C6H6N4O (P21/c) by r2SCAN+rVV10 => nearest neighbours (H–N) 1.01 Å, nearest neighbours (C–H) 1.09 Å, nearest neighbours (C–N) 1.16 Å, nearest neighbours (C–O) 1.23 Å
Li2HgMnCl6 (R3) by r2SCAN+U => nearest neighbours (Li–Cl) 2.50 Å, nearest neighbours (Mn–Cl) 2.50 Å, nearest neighbours (Hg–Cl) 2.59 Å
C7H15B10N (P-1) by r2SCAN+rVV10 => nearest neighbours (C–H) 1.08 Å, nearest neighbours (H–B) 1.18 Å, nearest neighbours (C–N) 1.33 Å, nearest neighbours (C–C) 1.38 Å
Li3PaTi2Te6 (C2/m) by r2SCAN+rVV10 => nearest neighbours (Ti–Te) 2.81 Å, nearest neighbours (Li–Te) 2.88 Å, nearest neighbours (Pa–Te) 3.00 Å
CaY2Po4 (P2/m) by r2SCAN+rVV10 => nearest neighbours (Y–Po) 3.10 Å, nearest neighbours (Ca–Po) 3.17 Å
Cs2SrCoF6 (Fm-3m) by r2SCAN+U => nearest neighbours (Co–F) 2.07 Å, nearest neighbours (Sr–F) 2.40 Å, nearest neighbours (Cs–F) 3.17 Å
Si6O7Cl10 (P21/m) by r2SCAN+rVV10 => nearest neighbours (Si–O) 1.60 Å, nearest neighbours (Si–Cl) 2.01 Å
Ca2Co17 (R-3m) by r²SCAN => nearest neighbours (Co–Co) 2.30 Å, nearest neighbours (Ca–Co) 2.98 Å
CsKPdS2 (Imm2) by r2SCAN+rVV10 => nearest neighbours (Pd–S) 2.39 Å, nearest neighbours (Cs–S) 3.37 Å, nearest neighbours (K–S) 3.38 Å
NiPt2O6 (P-31m) by r2SCAN+U => nearest neighbours (Pt–O) 1.98 Å, nearest neighbours (Ni–O) 2.07 Å
Ag2PSe3 (P212121) by r²SCAN => nearest neighbours (P–Se) 2.18 Å, nearest neighbours (Ag–Se) 2.65 Å
PtRh2S4 (Fd-3m) by r²SCAN => nearest neighbours (Pt–S) 2.31 Å, nearest neighbours (Rh–S) 2.37 Å
Ba3Sr8Ca3 (C2/m) by r²SCAN => nearest neighbours (Ba–Sr) 3.93 Å, nearest neighbours (Sr–Ca) 4.04 Å, nearest neighbours (Ba–Ba) 4.22 Å
ZnGaAl (I4mm) by r²SCAN => nearest neighbours (Zn–Al) 2.75 Å, nearest neighbours (Zn–Ga) 2.82 Å
Ca2AuZn4Ge3 (P-4m2) by r²SCAN => nearest neighbours (Zn–Ge) 2.43 Å, nearest neighbours (Au–Zn) 2.58 Å, nearest neighbours (Ca–Zn) 3.19 Å
CrFe5Rh6 (Immm) by r²SCAN => nearest neighbours (Fe–Rh) 2.54 Å, nearest neighbours (Cr–Rh) 2.66 Å